Within r²SCAN+rVV10, PbCl2-type barium chlorobromide is found to have a computed band gap of 4.89 eV.

Within hybrid DFT (HSE06), AsHSi in R-3, no. 148 is found to have a computed band gap of 2.78 eV.

Within GW (G0W0@r²SCAN), Li5NO in R-3m, no. 166 (start: r²SCAN) is found to have a computed band gap of 4.05 eV.

Within hybrid DFT (HSE06), cobaltous iodide (CoI2) in R-3m, no. 166 is found to have a computed band gap of 2.68 eV.

Within DFT (r2SCAN), LaRhTe in R3m, no. 160 is found to have a computed band gap of 0.00 eV.

Within DFT (r2SCAN), InNaS2 in R-3m, no. 166 is found to have a computed band gap of 2.31 eV. Measurements on it find a band gap of 2.3 eV.

Within hybrid DFT (HSE06), PoI2 in C2/m is found to have a computed band gap of 0.62 eV.

CoCrO(AsO4) in C2/c was studied in PBE+U, where its computed band gap equals 1.77 eV.

InLiSe4Zn2 in Pc, no. 7 was studied in DFT (r2SCAN), where its computed band gap equals 1.83 eV.

Cu3Ir2Sr in Cmmm, no. 65 was studied in DFT (r2SCAN), where its computed band gap equals 0.00 eV.

BiMgO6Ta in P-42_1m, no. 113 was studied in an optimally tuned hybrid with spin-orbit coupling, where its computed band gap equals 2.22 eV.

Within DFT (r2SCAN), K3Cu2F7 in I4/mmm is found to have a computed band gap of 0.00 eV.

Within DFT (r2SCAN), CuO2Rb in Cmcm, no. 63 (treated as non-magnetic) is found to have a computed band gap of 1.32 eV.

Within HSE06+D3, BiCdClO2 in P4mm, no. 99 is found to have a computed band gap of 3.03 eV.

Within r²SCANh, Lu2CdSnO6 in Pm is found to have a computed band gap of 2.98 eV.

Br4Cs2Mg in Pnma, no. 62 was studied in r²SCAN+rVV10, where its computed band gap equals 4.89 eV.